First-principles data

crystal; case; theory; remark; result
a-InGaZnO4 at a low density of 5.24 g/cm³; O atom (neighbours Zn at 1.95 Å (which has 4 O), In at 2.08 Å (5 O), In at 2.13 Å (5 O)), defect-free, quenched sample 8, 1 eV broadening, energy scale calibrated to ZnO's measured peak; LAK with a full core hole on r²SCAN geometries; "not checked against measurements; a learned potential made the glass"; "O K-edge XANES peak height (absolute cross section, peak 1 of 3) 1.11 Mb; maximum cross-section σ_max of O K-edge absorption peak 2 of 3 0.70 Mb; absolute height of the 3rd of 3 oxygen K-edge absorption peaks 0.40 Mb"
amorphous Ga-Zn oxide (Ga:Zn = 5:1); O atom (neighbours Ga at 1.87 Å (which has 5 O), Ga at 1.93 Å (5 O), Ga at 1.95 Å (5 O)), defect-free, quenched sample 3, 1 eV broadening, energy scale calibrated to ZnO's measured peak; LAK with a full core hole on r²SCAN geometries; "not checked against measurements; a learned potential made the glass"; "O K-edge XANES peak height (absolute cross section, peak 1 of 2) 1.23 Mb; maximum cross-section σ_max of O K-edge absorption peak 2 of 2 0.65 Mb"
amorphous indium gallium zinc oxide with an atomic ratio of In:Ga:Zn = 1:4:1; "O atom (of a hydroxyl; neighbours Ga at 2.01 Å (which has 5 O), Ga at 2.12 Å (6 O), In at 2.26 Å (5 O); H at 0.989 Å; 0.99 Å from the defect) at interstitial H (charge +1; as a hydroxyl; nearest metals Ga at 2.4 Å, Ga at 2.5 Å, Ga at 2.6 Å, Ga at 2.6 Å and In at 2.7 Å), 1 eV broadening, energy scale calibrated to ZnO's measured peak"; r²SCAN with half a core hole; "not checked against measurements; a learned potential made the glass"; "O K-edge XANES peak height (absolute cross section, peak 1 of 3) 1.04 Mb; maximum cross-section σ_max of O K-edge absorption peak 2 of 3 1.11 Mb; absolute height of the 3rd of 3 oxygen K-edge absorption peaks 1.22 Mb"
amorphous Ga-Zn mixed oxide with a molar Ga-to-Zn ratio of 1:5; O atom (neighbours Zn at 1.91 Å (which has 4 O), Zn at 1.93 Å (4 O), Zn at 1.95 Å (4 O)), defect-free, quenched sample 7, 1 eV broadening, energy scale calibrated to ZnO's measured peak; r²SCAN with half a core hole; "not checked against measurements; a learned potential made the glass"; "O K-edge XANES peak height (absolute cross section, peak 1 of 4) 0.79 Mb; maximum cross-section σ_max of O K-edge absorption peak 2 of 4 0.98 Mb; absolute height of the 3rd of 4 oxygen K-edge absorption peaks 0.92 Mb; peak absorption cross section σ_peak at the oxygen K edge (4th peak out of 4) 0.44 Mb"
amorphous Ga-Zn oxide (Ga:Zn = 1:1); O atom (neighbours Ga at 1.87 Å (which has 5 O), Zn at 1.94 Å (4 O), Ga at 2.07 Å (5 O), Zn at 2.21 Å (5 O)), defect-free, quenched sample 8, 1 eV broadening, energy scale calibrated to ZnO's measured peak; r²SCAN with a full core hole; "not checked against measurements; a learned potential made the glass"; "O K-edge XANES peak height (absolute cross section, peak 1 of 3) 1.17 Mb; maximum cross-section σ_max of O K-edge absorption peak 2 of 3 0.70 Mb; absolute height of the 3rd of 3 oxygen K-edge absorption peaks 0.74 Mb"
amorphous In-Zn mixed oxide with a molar In-to-Zn ratio of 5:1; "O atom (neighbours In at 2.08 Å (which has 5 O), In at 2.09 Å (5 O), Zn at 2.18 Å (5 O), In at 2.38 Å (5 O); 1.88 Å from the defect) at an O vacancy (charge +2; the missing O was bonded to 2 In and 1 Zn; nearest metals Zn at 2.3 Å, In at 2.3 Å, In at 2.5 Å, Zn at 3.0 Å and Zn at 3.1 Å), 1 eV broadening, energy scale calibrated to ZnO's measured peak"; r²SCAN with a full core hole; "not checked against measurements; a learned potential made the glass"; "O K-edge XANES peak height (absolute cross section, peak 1 of 3) 1.26 Mb; maximum cross-section σ_max of O K-edge absorption peak 2 of 3 0.63 Mb; absolute height of the 3rd of 3 oxygen K-edge absorption peaks 0.53 Mb"
amorphous indium gallium zinc oxide with an atomic ratio of In:Ga:Zn = 4:1:1; O atom (neighbours In at 2.12 Å (which has 6 O), In at 2.14 Å (5 O), In at 2.17 Å (6 O), In at 2.29 Å (6 O)), defect-free, quenched sample 5, 1 eV broadening, energy scale calibrated to ZnO's measured peak; r²SCAN with a full core hole; "not checked against measurements; a learned potential made the glass"; "O K-edge XANES peak height (absolute cross section, peak 1 of 3) 1.11 Mb; maximum cross-section σ_max of O K-edge absorption peak 2 of 3 0.82 Mb; absolute height of the 3rd of 3 oxygen K-edge absorption peaks 0.93 Mb"